DFT results

(0001)-oriented Na₃As surface (P6₃/mmc, no. 194), top layer Na, then NaAs, from the bulk band edges / DFT-r2SCAN / ionisation energy 2.78 eV
(10-14)-oriented ScAl(BO₃)₂ surface (R-3, no. 148), top layer O, then O and B, from the bulk band edges / DFT-r2SCAN / electron affinity 2.91 eV
LaRu₀.₂₅Co₀.₇₅Si (P4/nmm, no. 129), random-alloy phase / r²SCAN+rVV10 / mean separation between nearest-neighbor cobalt and silicon atoms 2.33 Å / mean separation between nearest-neighbor ruthenium and silicon atoms 2.39 Å
LaCoIn5 (P4/mmm), (100) surface, ending in LaCoIn2 over 3 In and, on the other side, ending in 3 In over LaCoIn2 / DFT-r2SCAN / mean E_surf 0.86 J/m2 / mean tensile surface stress averaged over in-plane directions 1.0 N/m
(310)-oriented Sc₅Te₄ surface (I4/m, no. 87), top layer Te, then Sc, Te and Sc / r²SCAN+rVV10 / specific surface energy 0.64 J/m2
Ba₃Al₃As₅ (R-3c, no. 167), Tm substitutional on Ba, site 6a at 0 0 0.25, in the growth that favours it most / r²SCAN+rVV10 with HSE06 band edges / defect formation energy at the valence band maximum (q = +1) 0.37 eV / defect formation energy at the valence band maximum (q = 0) 2.07 eV
tungstenite (WS₂) (P6₃/mmc, no. 194), sulfur–tungsten divacancy / DFT-r2SCAN (remark: a lower state of v_S–v_W(-1) may be missing) / (0/-1) thermodynamic transition level above the valence band edge 0.30 eV / (-1/-2) thermodynamic transition level above the valence band edge 0.66 eV
Ti2Sn (P63/mmc), (11-20) surface, ending in Ti2Sn over Ti2Sn / DFT-r2SCAN / outward relaxation of surface Sn atoms relative to the slab center 0.31 Å